With PBEsol ΔSCF on r2SCAN+rVV10 geometries, we obtain for a Cl atom (bonded to Hf, and to Ti of the surface; one of 4 alike) of intact adsorbed HfCl4 on clean (100) surface of TiN (coverage 0.86 per nm²) (remark: its lab check passed, but had no case like this) a core-level Cl 2p3/2 binding energy (from the Fermi level, calibrated to one measured line) of 199.58 eV.

Calculations on a Cl atom (in Cl2Si; bonded to Si, and to Co of the surface) of reacted SiHCl3 (split into Cl2Si (on Co), H (on Co) and Cl (on Co)) on bare Co(0001) (coverage 1.19 per nm²) with r2SCAN ΔSCF on r2SCAN+rVV10 geometries (remark: its lab check passed, but had no case like this; other products may be lower) yield a core-level Cl 2p3/2 binding energy (from the Fermi level, calibrated to one measured line) of 198.82 eV.

Calculations on a Cl atom (bonded to Si, and to Hf of the surface) of intact adsorbed SiMe3Cl on monoclinic HfO<sub>2</sub>(-111) fluorinated to 18.3 F atoms/nm² (coverage 0.76 per nm²) with r2SCAN ΔSCF on r2SCAN+rVV10 geometries (remark: its lab check passed, but had no case like this; the surface is metastable, as it has a lower form; a bond of the surface opens) yield a core-level Cl 2p3/2 binding energy (from the vacuum level of the adsorbate-free surface, calibrated to one measured line) of 206.80 eV.

Calculations on a Cl atom (bonded to Ga of the surface) of reacted SiH2Cl2 (split into ClH2Si (on Ga and N) and Cl (on Ga)) on clean (10-10) surface of GaN (coverage 1.01 per nm²) with PBEsol ΔSCF on r2SCAN+rVV10 geometries (remark: its lab check passed, but had no case like this; other products may be lower) yield a core-level Cl 2p3/2 binding energy (from the vacuum level of the adsorbate-free surface, calibrated to one measured line) of 203.81 eV.

Calculations on a Cl atom (bonded to Ga; accepting an H bond from O; one of 2 alike) of intact adsorbed GaCl3 on amorphous InGaZnO<sub>4</sub> surface with OH at an areal density of 6.9 nm⁻² (coverage 0.86 per nm²) with PBEsol ΔSCF on r2SCAN+rVV10 geometries (remark: its lab check passed, but had no case like this; one small patch, and a learned potential made the glass; the surface is metastable, as it has a lower form; at best metastable, as a reacted form is lower) yield a core-level Cl 2p3/2 binding energy (from the vacuum level of the adsorbate-free surface, calibrated to one measured line) of 204.34 eV.

With r2SCAN ΔSCF on r2SCAN+rVV10 geometries, we obtain for a Cl atom (bonded to Si of the surface) of reacted SiMe3Cl (split into C3H9Si (on Si) and Cl (on Si)) on bare NiSi(010), in the setting Pnma, whose b is the shortest axis (coverage 0.89 per nm²) (remark: its lab check passed, but had no case like this; the thin slab distorts; the surface is metastable, as it has a lower form; other products may be lower) a core-level Cl 2p3/2 binding energy (from the Fermi level, calibrated to one measured line) of 198.69 eV.

With r2SCAN ΔSCF on r2SCAN+rVV10 geometries, we obtain for a Cl atom (in Cl3Ti; bonded to Ti) of reacted TiCl4 (split into Cl3Ti (on O and Ru) and Cl (on Ru)) on Ru(0001), with a quarter layer of O in hcp hollows (2×2) (coverage 0.99 per nm²) (remark: its lab check passed, but had no case like this; other products may be lower) a core-level Cl 2p3/2 binding energy (from the Fermi level, calibrated to one measured line) of 198.11 eV.

Calculations on an added Cl atom (bonded to 2 W at 2.57 to 2.58 Å and 2 Hf at 2.74 to 2.96 Å; 2.1 Å into the monoclinic HfO2(010) from the electrode's outer plane) at Cl on O's site (2.1 Å into the monoclinic HfO2(010) from the electrode's outer plane) in a stack of monoclinic HfO<sub>2</sub>(010) film with W(110) top and bottom electrodes and 5.6 × 10¹⁴ cm⁻² of extra oxygen with LAK ΔSCF on r2SCAN geometries (remark: atoms' shifts narrowly missed their lab check; one small model of the interface; includes a wider rearrangement of the stack; atoms move off their sites; the oxide's binding energies are probably too high) yield a core-level Cl 2p3/2 binding energy (from the Fermi level, calibrated to one measured line) of 200.00 eV.

Calculations on a Cl atom (bonded to Si; one of 2 alike) of intact adsorbed SiCl2 on β-Si<sub>3</sub>N<sub>4</sub>(0001) termination carrying 6.0 NH<sub>2</sub> + 6.0 NH per nm² (coverage 0.67 per nm²) with PBEsol ΔSCF on r2SCAN+rVV10 geometries (remark: its lab check passed, but had no case like this; at best metastable, as a reacted form is lower) yield a core-level Cl 2p3/2 binding energy (from the vacuum level of the adsorbate-free surface, calibrated to one measured line) of 202.68 eV.

Calculations on a surface Cl atom (bonded to Hf of the adsorbate; 2.4 Å above the adsorbate-free surface's top heavy atom) beside reacted Hf(OMe)4 (turned into C4H12Cl2HfO4 (with Cl2 from the slab, on Si)) on Si(100)-(2×1), with one Cl on each dimer atom (coverage 0.85 per nm²) with r2SCAN ΔSCF on r2SCAN+rVV10 geometries (remark: its lab check passed, but had no case like this; other products may be lower) yield a core-level Cl 2p3/2 binding energy (from the vacuum level of the adsorbate-free surface, calibrated to one measured line) of 203.77 eV.

Calculations on a Cl atom (bonded to Ta of the surface; one of 4 alike) of reacted SiCl4 (split into Si (on N) and 4 × Cl (on Ta)) on adsorbate-free cubic-phase TaN(100) with structural distortion (coverage 0.65 per nm²) with PBEsol ΔSCF on r2SCAN+rVV10 geometries (remark: its lab check passed, but had no case like this; the thin slab distorts; the surface is metastable, as it has a lower form; the slab is probably too thin, so it may be 0.4 eV off; other products may be lower) yield a core-level Cl 2p3/2 binding energy (from the Fermi level, calibrated to one measured line) of 198.86 eV.

Calculations on a Cl atom (bonded to Hf, and to 3 Mo of the surface; one of 2 alike) of intact adsorbed HfCp2Cl2 on bare Mo(110) (coverage 0.89 per nm²) with RPBE ΔSCF on r2SCAN+rVV10 geometries (remark: its lab check passed, but had no case like this; at best metastable, as a reacted form is lower) yield a core-level Cl 2p3/2 binding energy (from the Fermi level, calibrated to one measured line) of 199.87 eV.

With r2SCAN ΔSCF on r2SCAN+rVV10 geometries, we obtain for a Cl atom (bonded to Sb, and to Cu of the surface; one of 2 alike) of intact adsorbed SbCl3 on bare Cu(111) (coverage 1.14 per nm²) (remark: its lab check passed, but had no case like this; at best metastable, as a reacted form is lower) a core-level Cl 2p3/2 binding energy (from the Fermi level, calibrated to one measured line) of 198.50 eV.

With PBEsol ΔSCF on r2SCAN+rVV10 geometries, we obtain for a Cl atom (in ClMoO2; bonded to Mo) of the adsorbed product of the step MoO2Cl2 → MoO2Cl* + Cl* on pristine (-111) facet of m-ZrO<sub>2</sub> (coverage 0.75 per nm²) (remark: its lab check passed, but had no case like this; the product may have lower forms) a core-level Cl 2p3/2 binding energy (from the vacuum level of the adsorbate-free surface, calibrated to one measured line) of 204.67 eV.

With RPBE ΔSCF on r2SCAN+rVV10 geometries, we obtain for a Cl atom (bonded to 3 Ir of the surface) of reacted SiMeCl3 (split into CH3Cl2Si (on Ir) and Cl (on Ir)) on bare Ir(111) (coverage 0.98 per nm²) (remark: its lab check passed, but had no case like this; other products may be lower) a core-level Cl 2p3/2 binding energy (from the Fermi level, calibrated to one measured line) of 198.83 eV.

With RPBE ΔSCF on r2SCAN+rVV10 geometries, we obtain for a Cl atom (in AlCl2; bonded to Al, and to Rh of the surface) of the adsorbed product of the step AlCl3 → AlCl2* + Cl* on pristine Rh(111) (coverage 1.01 per nm²) (remark: its lab check passed, but had no case like this; the product may have lower forms) a core-level Cl 2p3/2 binding energy (from the Fermi level, calibrated to one measured line) of 198.47 eV.

Calculations on a Cl atom (bonded to Si, and to Ti of the surface; Cl-Si 2.17 Å, Cl-surface Ti 2.64 Å) of intact adsorbed Si2Cl6 on clean C54-TiSi<sub>2</sub>(001) (coverage 0.64 per nm²) with PBEsol ΔSCF on r2SCAN+rVV10 geometries (remark: its lab check passed, but had no case like this; the thin slab distorts; the surface is metastable, as it has a lower form; partly dissociated, with a bond stretched by over 18%; at best metastable, as a reacted form is lower; a bond of the surface opens) yield a core-level Cl 2p3/2 binding energy (from the Fermi level, calibrated to one measured line) of 199.88 eV.

Calculations on a Cl atom (bonded to Mo) of intact adsorbed MoO2Cl2 on clean (101) face of TiO<sub>2</sub> in the anatase structure (coverage 0.86 per nm²) with HSE06 ΔSCF on r2SCAN+rVV10 geometries (remark: its lab check passed, but had no case like this; partly dissociated, with a bond stretched by over 18%) yield a core-level Cl 2p3/2 binding energy (from the vacuum level of the adsorbate-free surface, calibrated to one measured line) of 204.50 eV.

With r2SCAN ΔSCF on r2SCAN+rVV10 geometries, we obtain for a Cl atom (bonded to Al of the surface) of the adsorbed product of the step HfCl4 → HfCl3* + Cl* on bare alpha-Al<sub>2</sub>O<sub>3</sub> (0001) (coverage 0.73 per nm²) (remark: its lab check passed, but had no case like this; the product may have lower forms) a core-level Cl 2p3/2 binding energy (from the vacuum level of the adsorbate-free surface, calibrated to one measured line) of 202.66 eV.

Calculations on a Cl atom (bonded to Al of the surface) of reacted SiCl4 (split into Cl3Si (on Al and N) and Cl (on Al)) on clean (10-10) surface of AlN (coverage 1.08 per nm²) with HSE06 ΔSCF on r2SCAN+rVV10 geometries (remark: its lab check passed, but had no case like this; other products may be lower) yield a core-level Cl 2p3/2 binding energy (from the vacuum level of the adsorbate-free surface, calibrated to one measured line) of 203.50 eV.

With PBEsol ΔSCF on r2SCAN+rVV10 geometries, we obtain for a Cl atom (in Cl3Hf; bonded to Hf; accepting an H bond from O; one of 3 alike) of the adsorbed product of the step O-H* + HfCl4 → O-HfCl3* + HCl on α-quartz SiO2(10-10) with 7.6 vicinal silanols per nm² (coverage 0.76 per nm²) (remark: its lab check passed, but had no case like this; the product may have lower forms) a core-level Cl 2p3/2 binding energy (from the vacuum level of the adsorbate-free surface, calibrated to one measured line) of 204.51 eV.

With PBEsol ΔSCF on r2SCAN+rVV10 geometries, we obtain for a Cl atom (bonded to Al and 2 Ru of the surface; one of 2 alike) of reacted SiCl4 (split into Cl2Si (on Ru) and 2 × Cl (on Al and Ru)) on clean (110) surface of RuAl (coverage 1.00 per nm²) (remark: its lab check passed, but had no case like this; other products may be lower) a core-level Cl 2p3/2 binding energy (from the Fermi level, calibrated to one measured line) of 198.97 eV.

Calculations on a Cl atom (in Cl4Mo; bonded to Mo, and to W of the surface; one of 2 alike) of the adsorbed product of the step MoCl5 → MoCl4* + Cl* on pristine W(110) (coverage 0.88 per nm²) with r2SCAN ΔSCF on r2SCAN+rVV10 geometries (remark: its lab check passed, but had no case like this; the product may have lower forms) yield a core-level Cl 2p3/2 binding energy (from the Fermi level, calibrated to one measured line) of 198.90 eV.

With PBEsol ΔSCF on r2SCAN+rVV10 geometries, we obtain for a Cl atom (in Cl4Mo; bonded to Mo; one of 2 alike) of the adsorbed product of the step MoCl5 → MoCl4* + Cl* on pristine Al(111) (coverage 0.91 per nm²) (remark: its lab check passed, but had no case like this; the product may have lower forms) a core-level Cl 2p3/2 binding energy (from the Fermi level, calibrated to one measured line) of 198.19 eV.

Calculations on a Cl atom (bonded to 2 Ni and Al of the surface) of reacted ClF3 (split into Cl (on Al and Ni) and 3 × F (on Al)) on clean (110) surface of NiAl (coverage 1.08 per nm²) with PBEsol ΔSCF on r2SCAN+rVV10 geometries (remark: its lab check passed, but had no case like this; other products may be lower) yield a core-level Cl 2p3/2 binding energy (from the Fermi level, calibrated to one measured line) of 199.06 eV.

With HSE06 ΔSCF on r2SCAN+rVV10 geometries, we obtain for a Cl atom (bonded to Al; accepting an H bond from O; one of 3 alike) of intact adsorbed AlCl3 on hydroxylated MgO(111), with 13.1 bridging OH per nm² (coverage 1.09 per nm²) (remark: its lab check passed, but had no case like this) a core-level Cl 2p3/2 binding energy (from the vacuum level of the adsorbate-free surface, calibrated to one measured line) of 200.42 eV.

With RPBE ΔSCF on r2SCAN+rVV10 geometries, we obtain for a Cl atom (bonded to C) of gaseous chloromethane (CH3Cl) (isolated molecule) a core-level Cl 2p3/2 binding energy (from the vacuum level, calibrated to one measured line) of 206.26 eV and a core-level Cl 2p3/2 binding-energy shift (relative to Cl bonded to H in gaseous HCl) of -1.13 eV.